DFT results

We ran PBEsol on a two-dimensional crystal of ScAlO3 and found that its lowest optical phonon at the zone centre (negative if imaginary) is -67.86 cm⁻¹. We ran r2SCAN on HgSnCO (R3m, rhombohedral) (shear strain of +5.4% between the [1-100] and [0001] directions) and found that its lowest optical phonon at the zone centre (negative if imaginary) is 22.76 cm⁻¹. When Ca2ZnO2Cl2 (I4/mmm, tetragonal) (at a pressure of 15 GPa) is calculated with PET-OMAD-S (machine-learned potential), the lowest optical phonon at the zone centre (negative if imaginary) is 129.9 cm⁻¹. When InGa2P3 (P3m1, trigonal) is calculated with PBEsol, the lowest optical phonon at the zone centre (negative if imaginary) is 54.15 cm⁻¹.